First-principles data

## polar orthorhombic (Pca21) Hf0.5Zr0.5O2 with Sr on 6.25% of the cation sites and compensating vacancies on 3.12% of the O sites, (001) film at 0% biaxial strain, one quasi-random Hf15Zr15Sr2O62 cell, uniform polarization reversal with the polar and spacer layers swapping roles
r2SCAN+rVV10 results
remark: not checked against measurements
ferroelectric switching barrier: 61.9 meV per formula unit
E_reversed − E_initial (dopants fixed in place): 53.8 meV per formula unit
ferroelectric polarization Ps along c, half of the total reversal 2P_s: 41.3 μC cm⁻²

## bare α-MoO3(010), ligand transfer O* + SOBr2 → O-SOBr* + Br*, which hands Br to a top Mo atom (originally bonded to 6 O), 1.29 nm² cell
HSE06-D3(BJ)//r2SCAN+rVV10 results
remark: not checked against measurements; a higher saddle may lie on the way; a lower path may exist; the slab may be too thin
ΔE‡ relative to the adsorbed state: 1.65 eV
saddle-point energy relative to the separated reactants: 1.20 eV
reverse activation energy: 0.44 eV
maximum energy climb along the reaction path, from any state to a later one: 1.65 eV

## a C dangling bond (backed by three Si) near the interface of SiO2 on the polar faces of 4H-SiC, 0.8 Å into the 4H-SiC from interface 2, the C face, (000-1), of 4H-SiC against SiO2, total charge 0, reaction: C-H + NH3 → C-NH2 + H2
r2SCAN+rVV10 + transition-state theory with a kT/h prefactor results
remark: one path at one site in one model; not checked against measurements
order of magnitude, log10(k/s⁻¹), of the forward rate with zero-point vibrational energy correction at 125 °C: -46.0
order of magnitude, log10(k/s⁻¹), of the forward rate with zero-point vibrational energy correction at 400 °C: -21.7
log10(k_rev/s⁻¹) with zero-point energy correction at 125 °C: -28.4
log10(k_rev/s⁻¹) with zero-point energy correction at 400 °C: -11.3

## bare Rh(111), ordered monolayer of the phosphonic acid C4H11O3P (R-PO(OH)2 → RPO3H* + ½ H2, R = butyl), 4.02 molecules per nm², 1 per cell
r2SCAN+rVV10 on rev-vdW-DF2 geometries results
remark: this kind of calculation missed its lab check; such changes were mostly too negative
work-function modification Δϕ due to the coating: -1.58 eV

## H2O* on Al-terminated D0₂₃ (tI16) ZrAl3(110)
detailed balance with unit sticking on optB88-vdW//rev-vdW-DF2 results
remark: the same calculation in rev-vdW-DF2 missed its lab check on binding energies
log10 k_des(200 °C) in s⁻¹: 9.6
log10 k_des(300 °C) in s⁻¹: 10.5
log10 k_des(400 °C) in s⁻¹: 11.1

## hexagonal titanium diboride (space group #191), vacancy-assisted magnesium migration, Ti-site substitutional–vacancy pair, vacancy also on the Ti site
RPBE on r2SCAN geometries results
remark: the same calculation in r2SCAN missed its lab check; may not be converged with the cell's size
activation energy of diffusion at a fixed vacancy concentration: 5.60 eV

## wurtzite GaN (space group P63mc), Cd on Ga's site next to Ge on Ga's site, charge +1, spin 1/2, about C1 symmetry, nucleus: Ga with 4 N at 1.92 to 1.97 Å, 1.94 Å from the atom with the most spin
DD-PBE0 on HSE06 geometries results
nuclear quadrupole coupling constant (NQCC) of gallium-69: -13.7 MHz
site spin magnetisation (Voronoi-cell integration): -0.004 electrons

## rutile germanium dioxide, nitrogen atom occupying an oxygen lattice site next to a gallium atom occupying a germanium lattice site, defect charge +4, C1 point symmetry
PBEsol at r2SCAN's lattice results
mean N–O distance (defect N to 2 O neighbours): 1.272 Å